With DFT-HSE06, we obtain for S on Si's site next to S on Si's site in diamond cubic Si (Fd-3m) (in its lowest form at each charge) a relaxation volume (charge +1, Fermi level at the valence band top) of -0.4 Å³, a relaxation volume (charge +1, Fermi level at the conduction band bottom) of -3.3 Å³, a slope of the formation energy with tensile biaxial strain in the (001) plane (charge +1, Fermi level at the valence band top) of 3 meV/%, a slope of the formation energy with tensile strain under uniaxial stress along [110] (charge +1, Fermi level at the valence band top, minimum over orientations) of -46 meV/% and a slope of the formation energy with tensile strain under uniaxial stress along [110] (charge +1, Fermi level at the valence band top, maximum over orientations) of 49 meV/%.
With PBEsol on rescaled r²SCAN geometries, we obtain for decohesion at a (100) layer of selenium atoms substituting for copper in Cu (Fm-3m, No. 225) (3.92 Se per nm² or 1 per 4 primitive cells of the plane, neutral cell, cut between atomic planes 1.79 Å apart) (remark: not checked against measurements) a change in the rigid work of separation per Se atom (from the pure crystal's) of -1.43 eV, a peak traction (in rigid separation, estimated at r2SCAN's peak opening) of 18.6 GPa and a relative change in the peak traction (from the pure crystal's, estimated at r2SCAN's peak opening) of -25.4 %.